Simulation summary

According to rev-vdW-DF2, the band of the scissor of CH2 bonded to two C (one mode per cell) at the reacting site after the step O-H* + Ru(EtCp)(dmpd) → O-Ru(EtCp)* + Hdmpd (dmpd = 2,4-dimethylpentadienyl) on low-cristobalite SiO2(101) (single-silanol coverage: 4.9 nm⁻²) (slab model with a cell area of 1.6 nm²) (remark: not checked against measurements; the product may have lower forms) has an infrared intensity (per cell, field normal to the surface) of 2.1 km/mol.

According to PBEsol, the band of the Si-H stretch of SiH bonded to Ge and two Si (one mode per cell) at the reacting site after the step H* + H* → H2(g) (with one atom from each of two neighbouring top atoms that aren't dimerised (SiH-H and GeH-H); each site atom also has an outer H) on H:Si(001)-2×1 (slab model with a cell area of 2.4 nm²) (remark: not checked against measurements; the product may have lower forms; rough, from few k-points) has an infrared intensity (per cell, summed over both in-plane directions) of 18 km/mol.

According to rev-vdW-DF2, the band of the bend of OH bonded to Al (mixed with the torsion of OH2 bonded to Al; the higher in wavenumber of 2 such; 5 modes per cell) on AlN(0001) slab with its topmost Al atoms present as 75% Al–OH and 25% Al–H2O (slab model with a cell area of 1.0 nm²) (remark: not checked against measurements; the slab has an unscreened polarization field) has an infrared intensity (per cell, field normal to the surface) of 84 km/mol.

At the PBEsol level, the band of the Ge-Si stretch of SiH2 bonded to C and Ge (one mode per cell) at the reacting site after the step SiH3CH3(g) → SiH2CH3* + H* (at two bonded surface atoms (bare Ge and bare Ge)) on otherwise H-terminated Ge(110) (slab model with a cell area of 1.4 nm²) (remark: not checked against measurements; the product may have lower forms) shows an infrared intensity (per cell, field normal to the surface) of 0.0 km/mol.

According to PBEsol, the band of the Si-N stretch of NH2 bonded to Si (mixed with the motion of the slab's own bonds; skeletal bend at Si bonded to four N; 9 modes per cell) on β-Si3N4(0001) with 6.0 NH2/nm² and 6.0 NH/nm² (slab model with a cell area of 1.5 nm²) (remark: not checked against measurements; rough, from few k-points) has an infrared intensity (per cell, summed over both in-plane directions) of 400 km/mol.

At the PBEsol level, the band of the bend of OH bonded to two Al (mixed with the rock of CH3 bonded to Si; the 3rd highest in wavenumber of 3 such; 2 modes per cell) at the reacting site after the step O-H* + SiMe3Cl → O-SiMe3* + HCl on hydroxylated α-Al2O3(0001) slab bearing 15.3 bridging OH per square nanometer of surface (slab model with a cell area of 1.4 nm²) (remark: not checked against measurements; the product may have lower forms) shows an infrared intensity (per cell, field normal to the surface) of 9.0 km/mol.

At the rev-vdW-DF2 level, the band of the O-H stretch of hydrogen-bonded OH bonded to two Hf (one mode per cell) at the reacting site after the step O-H* + SiMe3(NMe2) → O-SiMe3* + HNMe2 on hydroxylated (-111) surface of monoclinic HfO2 with 2.3 terminal OH/nm² and 2.3 bridging OH/nm² (slab model with a cell area of 1.3 nm²) (remark: not checked against measurements; the product may have lower forms) shows an infrared intensity (per cell, field normal to the surface) of 23 km/mol.

At the PBEsol level, the band of the bend of OH bonded to Sn (6 modes per cell) on hydroxylated rutile SnO2(110), with 4.7 terminal OH and 4.7 bridging OH per nm² (1.3 nm² cell) (remark: not checked against measurements; rough, from few k-points) shows an infrared intensity (per cell, summed over both in-plane directions) of 530 km/mol.

According to PBEsol, the band of the Si-H stretch of SiH bonded to three Ge (mixed with the Si-H stretch of SiH bonded to two Ge and Si; one mode per cell) at the reacting site before the step Si-H* + Hf(NMe2)4 → Si-Hf(NMe2)3* + HNMe2 on H-passivated Si0.5Ge0.5(100)-2×1 surface with one H atom per dimer atom (slab model with a cell area of 1.2 nm²) (remark: not checked against measurements; one random arrangement of the alloy) has an infrared intensity (per cell, field normal to the surface) of 0.1 km/mol.

According to rev-vdW-DF2, the band of the up-and-down vibration of H bonded to three Ru (one mode per cell) at the reacting site before the step NMe2* + H* → HNMe2 (earlier: HNMe2 dissociates at a bond to H) on clean Ru(0001) (slab model with a cell area of 1.0 nm²) (remark: not checked against measurements) has an infrared intensity (per cell, field normal to the surface) of 0.0 km/mol.